{"compound": "Tl3V2Cl9", "space_group": "Cm", "method": "r2SCAN+U+rVV10", "calculated energy gap [eV]": 1.24}
{"compound": "Zn5Ga", "space_group": "P-62m", "method": "r2SCAN meta-GGA", "plasma energy ħω_p [eV]": 8.11, "square root of the mean-square Fermi velocity [×10⁵ m/s]": 12.9, "interconnect figure of merit ρλ [×10⁻¹⁶ Ω m²]": 10.3, "minimum plasma frequency [eV]": 7.21, "maximum plasma frequency [eV]": 9.67, "figure of merit ρλ along the optimal transport axis [×10⁻¹⁶ Ω m²]": 8.02}
{"compound": "Ba2MgZn4Ga3", "space_group": "P-4m2", "method": "r2SCAN meta-GGA", "magnetization [T]": 0.024, "spin polarisation P(EF) [%]": 0.0}
{"compound": "RbH2PO4·H2O", "space_group": "P21/c", "method": "r2SCAN meta-GGA", "E_f [eV/atom]": -1.71}
{"compound": "BaTiO3", "space_group": "P63/mmc", "method": "r2SCAN meta-GGA", "average QTAIM charge of Ba [e]": 1.61, "average QTAIM charge of Ti [e]": 2.29, "average QTAIM charge of O [e]": -1.30}
{"compound": "ZrMn2Ni9", "space_group": "P4/mmm", "method": "r2SCAN meta-GGA", "ρλ along the worst axis [×10⁻¹⁶ Ω m²]": 22.0, "transport spin polarization Pt [%]": 28}
{"compound": "3R-CaGe2", "space_group": "R-3m", "method": "r2SCAN meta-GGA", "shear modulus μ [GPa]": 45.6, "modulus of elasticity [GPa]": 108, "Poisson ratio": 0.19, "density ρ [g/cc]": 4.29, "bulk modulus (K) [GPa]": 57.2, "universal anisotropy index (5G_V/GR + KV/KR − 6)": 0.06}
{"compound": "C7H2ClF3O2", "space_group": "P21/c", "method": "r2SCAN+rVV10", "dNN(H–O) [angstrom]": 1.01, "dNN(C–H) [angstrom]": 1.08, "dNN(C–O) [angstrom]": 1.23, "dNN(C–F) [angstrom]": 1.32, "smallest carbon–carbon separation d_min [angstrom]": 1.37, "dNN(C–Cl) [angstrom]": 1.71}
{"compound": "Ti2PTe2", "space_group": "R-3m", "method": "r2SCAN+rVV10", "unscreened Drude ħω_p [eV]": 3.21, "smallest principal value of unscreened ħω_p [eV]": 1.62, "energy of the lowest-lying plasmon [eV]": 18.59, "percentage of solar radiation absorbed by an opaque slab [%]": 53, "daylight transmission at 10 nm thickness [%]": 26, "width of the energy range where the principal components of Re ε differ in sign [eV]": 0.00}
{"compound": "Sr2ZnGe3", "space_group": "Fmmm", "method": "r2SCAN meta-GGA", "average interband ε₂ between 800 and 2500 nm": 15}
{"compound": "La2Bi2OS4F", "space_group": "P-4m2", "method": "r2SCAN meta-GGA", "Fermi-level DOS including spin-orbit effects [per eV per atom]": 0.24}
{"compound": "C12H12Br2CdN4O6", "space_group": "Fdd2", "method": "r2SCAN+rVV10", "E(VB) − E(VB−1) [eV]": 0.00}